Simulation summary

Formula, Space group, System, Method, Remark, Result
Hf4N3, R3m, "neutral hafnium vacancy defect (site 1 of 4), 28-atom cell, Hf-rich", PBE, doubtful: it includes the strain energy of another functional's geometry, E_form 2.8 eV
HfZr2N3, C2/m, -, PBEsol, doubtful: it includes the strain energy of another functional's geometry, heat of formation -2.1 eV atom⁻¹
Ge2SSe, P21/m, -, MACE-MPA-0 (machine-learned potential), doubtful: it includes the strain energy of another functional's geometry, heat of formation -0.2 eV atom⁻¹
TiN, I4/mmm, "neutral titanium vacancy defect, under +3.6% of biaxial strain in the (001) plane, 32-atom cell, Ti-rich", PBE+D2, doubtful: it includes the strain energy of another functional's geometry, E_form 4.1 eV
HfNb2VO8, Pmmm, -, PET-OMat-S (machine-learned potential), -, Debye temperature from elastic wave velocities 512.9 K
Ga3AlP4, Pmm2, "neutral Ga vacancy (site 2 of 2), 32-atom cell", PBE+D3(BJ), "doubtful: the moment doesn't fit the electron count, so bands are partly filled on this k-mesh", total magnetic moment per cell 1.886 Bohr magnetons; largest on-site spin moment 0.346 Bohr magnetons
Hf2GeSiO8, I-4, "neutral interstitial fluorine, 24-atom cell, from the pure elements", SevenNet-l3i5 (machine-learned potential), -, E_form 1.2 eV
In4B2P3As3, Cm, -, LDA, -, density of states within about 0.4 eV of the Fermi energy 0.051 states/eV per atom
CoWP, Pnma, -, PBE, -, unit-cell parameter a 5.786 Å; b lattice parameter 3.757 Å; c-axis length 6.743 Å
CuPt-ordered InGaSb2, R3m, "(11-20) surface, 6.8 Å film", HSEsol, -, CBM depth below vacuum 4.4 eV
LiBC5, Amm2, "(010)-oriented surface, 3.8 Å film", PBE, -, average nearest-neighbor distance 1.456 Å; distance between the top and bottom atomic planes of the slab 2.554 Å; shortest interatomic distance d_min 1.253 Å
K4CuAlF8, C2/m, "O substituting for F (site 5 of 5), 12.5% O", PBEsol, -, unit-cell parameter a 13.44 Å; b lattice parameter 3.785 Å; average bond length at the dopant site (2 nearest neighbors) 1.892 Å; relative variation of the volume per atom -6.407 %